First-principles data

With optB88-vdW, we obtain for C14 HfMn$_2$ a cell parameter a of 4.873 Å and a c of 8.127 Å. Experiment gives HfMn2 (P63/mmc) a = 5.007, c = 8.237 Å (MgZn2 type (C14)).